Compound & System & Method & Minimum H-Al internuclear distance [angstrom] & Normal expansion relative to the clean grain boundary [angstrom] \\
\hline
H solute at the fcc Al Σ3 (112)[1$\bar{1}$0] STGB & interstitial, 2.56 solute atoms/nm² & r²SCAN & 1.76 & 0.01 \\